Calculated properties

Formula; Space group; System; Functional; Remark; Result
Au7Rh; Fm-3m, No. 225; -; DFT (r2SCAN); -; "electron-phonon coupling constant λ 0.454; electrons' mean free path at 300 K 10.09 nm"
AsCaMn2N; Cmcm, No. 63; -; SevenNet-l3i5 (machine-learned potential); without LO-TO splitting; top optical phonon 837 cm-1
CuHg2GaTe3S; Cm; +3.6% biaxial strain in the (001) plane, other dimensions held; DFT (PBEsol); -; "energy relative to the unstrained cell 22.72 meV/atom; mean in-plane stress, positive in tension 3.315 GPa"
Na3TeF; Pm-3m; -0.8% biaxial strain in the (001) plane; hybrid DFT (HSE06); -; "density 3.519 g/cm³; mean distance to the nearest neighbour 2.523 Å; shortest distance from Te to its first shell of neighbours 3.287 Å; longest distance from Te to its first shell of neighbours 3.308 Å; strain normal to the (001) plane 0.452 %"